{"compound": "Al1 Hf1 N1", "space_group": "P4/nmm", "method": "HSE06", "lowest optical-branch frequency at the BZ center (negative for an imaginary mode) [cm⁻¹]": 120.9}
{"compound": "Ba2 In4 Ir1 Pd1", "space_group": "Amm2", "method": "PET-OMat-S (machine-learned potential)", "lowest optical-branch frequency at the BZ center (negative for an imaginary mode) [cm⁻¹]": 51.55}
{"compound": "Bi2 Cd2 Sr1", "space_group": "P-3m1", "method": "PBEsol", "lowest optical-branch frequency at the BZ center (negative for an imaginary mode) [cm⁻¹]": 32.31}
{"compound": "La4AgPdSn8", "space_group": "Cm", "method": "MACE-MPA-0 (machine-learned potential)", "lowest optical-branch frequency at the BZ center (negative for an imaginary mode) [cm⁻¹]": 13.88}
{"compound": "CdZn5STe3Se2", "space_group": "Pm", "method": "PET-OMat-S (machine-learned potential)", "lowest optical-branch frequency at the BZ center (negative for an imaginary mode) [cm⁻¹]": 33.26}
{"compound": "Co3PtPdNi7", "space_group": "Fmmm", "method": "PET-OMat-S (machine-learned potential)", "lowest optical-branch frequency at the BZ center (negative for an imaginary mode) [cm⁻¹]": 78.67}
{"compound": "C2 Ti2 W1", "space_group": "P4/mbm", "method": "r2SCAN", "lowest optical-branch frequency at the BZ center (negative for an imaginary mode) [cm⁻¹]": -89.12}
{"compound": "Cr1 Ge4 Ni1 Y2", "space_group": "Amm2", "method": "r2SCAN", "remark": "not the ground state", "lowest optical-branch frequency at the BZ center (negative for an imaginary mode) [cm⁻¹]": 27.79}
{"compound": "SiO2 (silicon(IV) oxide)", "space_group": "I41/amd", "system": "-1% uniaxial strain along [100]", "method": "PBEsol", "lowest optical-branch frequency at the BZ center (negative for an imaginary mode) [cm⁻¹]": -40.31, "mean electronic dielectric constant ε∞": 1.891, "directionally averaged long-wavelength refractive index": 1.375, "experiment": "unstrained SiO2 (amorphous): electronic permittivity 2.25; unstrained SiO2 (quartz, P3121): refractive index 1.553 (at 589.3 nm, 293 K)"}
{"compound": "Br1 O6 Sr1 Tl1", "space_group": "P312", "method": "optB88-vdW", "lowest optical-branch frequency at the BZ center (negative for an imaginary mode) [cm⁻¹]": -33.78}
{"compound": "Al1 Ca2 Ir2", "space_group": "Immm", "method": "MACE-MPA-0 (machine-learned potential)", "lowest optical-branch frequency at the BZ center (negative for an imaginary mode) [cm⁻¹]": 78.77}
{"compound": "Au2 Cd1 Ge1 S3 Te1", "space_group": "Cm", "method": "MACE-MPA-0 (machine-learned potential)", "lowest optical-branch frequency at the BZ center (negative for an imaginary mode) [cm⁻¹]": 24.02}
{"compound": "Cs2 O4 Sc1 Y1", "space_group": "P-3m1", "method": "PBEsol", "lowest optical-branch frequency at the BZ center (negative for an imaginary mode) [cm⁻¹]": 48.91, "mean electronic dielectric constant ε∞": 4.456, "directionally averaged long-wavelength refractive index": 2.111, "extraordinary minus ordinary refractive index": -0.068}
{"compound": "Al3 N4 Sb1", "space_group": "Cm", "method": "PET-OMat-S (machine-learned potential)", "lowest optical-branch frequency at the BZ center (negative for an imaginary mode) [cm⁻¹]": 79.29}
{"compound": "Ta4Ti5", "space_group": "I4/mmm", "method": "PBEsol", "lowest optical-branch frequency at the BZ center (negative for an imaginary mode) [cm⁻¹]": -44.84}
{"compound": "Al2PAs", "space_group": "P4/mmm", "method": "PET-MAD-S 1.6 (machine-learned potential)", "lowest optical-branch frequency at the BZ center (negative for an imaginary mode) [cm⁻¹]": 60.09}